SrTiO3 (space group R-3), (10-11) surface, 8.9 Å film
functional: PBEsol+U
remark: doubtful: it includes the strain energy of another functional's geometry
surface formation energy: 0.96 J m⁻²